crystal	case	theory	remark	result
Pt(111), with a quarter layer of O in fcc hollows (2×2)	C atom (in C9H15Pt; bonded to 3 C and Pt) of the adsorbed product of the step Pt(MeCp)Me3 → C9H15Pt* + H* (Pt(MeCp)Me3 dissociates at a C-H bond of the ring's methyl), coverage 0.94 per nm²	r2SCAN on r2SCAN+rVV10 geometries	the program warned about the relaxation's electronic state; the product may have lower forms	atoms-in-molecules (AIM) charge on C in the ground state -0.13 e; C Bader charge (core-hole state, incl. hole charge) -1.19 e; adsorbate Bader electron gain in the core-hole state (overstates charge transfer) 0.77
amorphous In-Ga-Zn-O (In:Ga:Zn = 5:1:6)	O atom (bonded to 1 In, 1 Ga and 1 Zn at 1.84 to 2.15 Å), quenched sample no. 6, free of defects	LAK on r2SCAN geometries	such values missed their lab check; a learned potential made the glass	nuclear quadrupole coupling constant C_Q of ¹⁷O 2.84 MHz